Formula	Space group	Method	Average linear thermal expansion coefficient at 300 K (PBEsol) [×10⁻⁶ K⁻¹]	Linear thermal expansivity α averaged from 300 K to 1000 K using the PBEsol functional [×10⁻⁶ K⁻¹]	Average Grüneisen parameter at 300 K (PBEsol)
radium zirconium oxide (RaZrO$_{3}$)	Pm$\bar{3}$m	PBEsol, quasi-harmonic to first order	7.1	8.0	1.44